Calculated properties

formula & functional & remark & E$_{form}$ [eV per atom] \\
\hline
a-Ge$_{29}$As$_{13}$Sb$_{13}$Te$_{45}$ & r2SCAN+D3 & a learned potential made the glass & 0.051 \\